First-principles data

[r²SCAN] Sb2Te3 (space group Fdd2), (100) surface, 9.9 Å film (remark: doubtful: it includes the strain energy of another functional's geometry): surface energy γ = 0.3 J m-2
[r²SCAN] trigonal Ti2CN (space group P3m1, #156), Hf_{Ti} center (site 6 of 6), 1 in every 24 substituted (remark: doubtful): substitution energy E_sub = 0.2 eV
[optB88-vdW] Nb5CrCN5 (space group Pm), Ta substituting for Nb (site 2 of 5), 1 in 10 (remark: not the ground state; doubtful: it includes the strain energy of another functional's geometry): substitution energy E_sub = -0.1 eV
[vdW-DF2] monoclinic scandium indium sulfide ScIn3S6 (0 1 0) surface (space group P21/m, #11), 3.8 Å slab: ionization potential = 6.7 eV
[HSE06] RbAgGaF6 (space group C2), (100) surface, 11.5 Å film (remark: doubtful: the gap is so narrow that the bands may be crossed or inverted): theoretical smallest valence-to-conduction band gap at the same k-point = 0.082 eV
[MACE-MPA-0 (machine-learned potential)] CdZn3O4 (space group R-3m): G_Hill = 52.72 GPa, Young's modulus E in the Hill approximation = 142.4 GPa, second-order elastic constant C11 = 229.1 GPa, second-order elastic constant C12 = 125.1 GPa, second-order elastic constant C13 = 114.5 GPa, second-order elastic constant C33 = 262.0 GPa
[r²SCAN] monoclinic Bi2Si2O7 (1 1 0) surface (space group C2/m, #12), 16.7 Å slab: CBM depth below vacuum = 3.5 eV
[r²SCAN] monoclinic intermetallic TaTiNb5V5 (space group P2/m, #10): atomic volume = 16 Å^3/atom
[HSE06] monoclinic intermetallic Ta2Mn2NbNi (space group C2/m, #12): atomic volume = 14 Å^3/atom
[HSE06] hexagonal tantalum indium boride Ta3InB2 (space group P63/mmc, #194), Nb_{Ta} center (3-fold site), 1 in every 18 substituted: N(E) within ~0.4 eV of EF = 0.228 states/eV per atom
[HSE06] tetragonal scandium rhodium copper boride Sc2Rh4Cu2B (space group I4/mmm, #139), Ga_{B} center, 1 in every 4 substituted: N(E) within ~0.4 eV of EF = 0.200 states/eV per atom
[r²SCAN] Mg3GaAlN4 (space group Cc), neutral Ga-on-Al antisite, 36-atom cell: mean outward NN displacement Δr around the defect = 0.058 Å, displacement d_max of the most displaced host atom = 0.065 Å